Computed values

Compound	Symmetry	Case	Functional	Mean density of states in a window of roughly ±0.4 eV centred on EF [states/eV per atom]
ordered HfSe1.2Te0.8	Cm	-	r²SCAN+D3(BJ)	0.126
La2Rh3ZnP4	P-4m2	indium at the zinc position, site fraction 1/4	HSEsol	0.248